First-principles data

## 4H-SiC [P63mc], Ge on C's site, 4H polytype, hexagonal (h) C site, charge +2, 2 unpaired electrons, no free-carrier scattering, averaged over directions
HSE06 (partly with r2SCAN force constants) + T-matrix and Boltzmann transport results
remark: the same calculation in r2SCAN missed its lab check on dopants that give free carriers; the defect's scattering is probably a little low; leaves out scattering by the defect's spin or reorientation; rough, as it's largely extrapolated to long waves; rough, as its electronic state depends on the k-points; the force constants are rough
lattice thermal conductivity at 300 K (1e21 defects/cm³): 17.5 W/(m K)